DFT results

According to vdW-DF, NaBiTi2O6 (No. 25) has a conduction-band effective mass of 1.58 m0.
According to DFT-PBEsol, Ba2YTaO6 (No. 12) (remark: doubtful) has a conduction-band effective mass of 0.65 m0.
At the r2SCAN+D3(BJ) level, LuHBr2 (No. 194) shows a conduction-band effective mass of 0.80 m0.
According to DFT-PBEsol, LaAlSeS (No. 6) (remark: doubtful) has a conduction-band effective mass of 0.70 m0.
At the rev-vdW-DF2 level, ordered AlTe0.5S0.5 (No. 12) shows a conduction-band effective mass of 0.38 m0.
At the MGGAC level, MgGeP2O8 (No. 12) shows a conduction-band effective mass of 0.57 m0.
At the PBEsol+U level, ordered Cd0.25Mg0.75O (No. 166) shows a conduction-band effective mass of 0.33 m0.
At the DFT-r2SCAN level, ordered BaSi0.75Ge0.25O3 (No. 1) shows a conduction-band effective mass of 0.48 m0.
At the DFT-PBEsol level, CsAcS2 (P63/mmc) shows a conduction-band effective mass of 0.56 m0.
According to EV93, ordered Mg0.5Cd0.25Zn0.25Se (No. 8) has a conduction-band effective mass of 0.20 m0.
According to HLE17, InAl4As4P (R3m) has a conduction-band effective mass of 0.13 m0.
At the BEEF-vdW level, HfZr3O8 (P1) shows a conduction-band effective mass of 1.70 m0.
At the r2SCAN+D3(BJ) level, RbBeBr3 (No. 36) shows a conduction-band effective mass of 0.38 m0.
According to DFT (LDA), Pb2BiSbSe5 (No. 8) has a conduction-band effective mass of 0.21 m0.
At the r2SCAN+D3(BJ)-ATM level, Cu2ZnI4 (I-42m) shows a conduction-band effective mass of 0.27 m0.
According to r2SCAN+D3(BJ)-ATM, ordered CdS0.25Se0.25Te0.5 (No. 121) has a conduction-band effective mass of 0.10 m0.